Task: estimate the DFT-HSE06 result for a complex of a F-for-O substitution and a Zn-for-In substitution in c-indium sesquioxide (charge +1, spin 1/2, on the In site with 6 O at a mean 2.19 Å, about C1 symmetry, nucleus: In with 6 O at 2.17 to 2.22 Å, 2.22 Å from the atom with the most spin) (remark: the isotropic part lacks core polarization).
Answer: ¹¹⁵In isotropic hyperfine constant -74.3 MHz and axial hyperfine parameter b for indium-115 (with A∥ = a + 2b) -0.56 MHz